Simulation summary

Compound; Case; Method; Remark; Result
otherwise H-covered Si(001)-2×1; "reaction Ge2H6(g) → GeH3* + GeH3* (dissociative adsorption; GeH3 goes to the Si atom and GeH3 to the C atom) at the two atoms of one dimer (bare Si and bare C), 2.36 nm² cell"; r2SCAN+rVV10; not checked against measurements; "energy of adsorption before reaction, with negative values for bound states -0.38 eV; product energy referenced to the separated reactants, at the energetically preferred site found -2.26 eV"
originally adsorbate-free β-Si3N4(10-10) following uptake of 3.0 Cl atoms nm⁻²; reaction 1/2 Cl2(g) → Cl(surface), surface unit cell of 1.32 nm²; HSE06//r2SCAN+rVV10; "not checked against measurements; a rebuilt layer, which a real surface needn't reach"; "mean reaction energy between zero coverage and this coverage -3.07 eV; average ΔE of reaction over the coverage range from 1.5 per nm² to the present coverage -3.12 eV"